Simulation summary

HSE06 hybrid DFT predicts that a neutral Sn-on-Ti antisite (site 2 of 2) in Ti2NbSn (space group Ama2) (32-atom cell) has a density of states within about 0.4 eV of the Fermi energy of 0.867 states/eV per atom.